First-principles data

formula  space group  theory  product of resistivity and electron mean free path along the least favourable axis [×10⁻¹⁶ Ω m²]
Ba$_3$Pd$_2$Al$_9$  No. 71  r²SCAN  27.7
HfPt$_5$  No. 65  r²SCAN  15.1